crystal  system  theory  remark  energy of the transition state with respect to the separated reactants [eV]  transition-state energy relative to the adsorbed state [eV]
amorphous SiO2 film surface with an areal OH density of 4.1/nm²  reaction [C6H4N3]* + HfCl4 → Cl* + [C6H4N3]HfCl3 at a full inhibitor layer of benzotriazole (bound by benzotriazole + OH* → C6H4N3* + H2O; 2.1 per nm²), A = 1.45 nm² per cell  HSE06-D3(BJ)//r2SCAN+rVV10  not checked against measurements; an unconfirmed saddle; one patch of a glass that a learned potential made; the slab has a lower form  0.35  1.53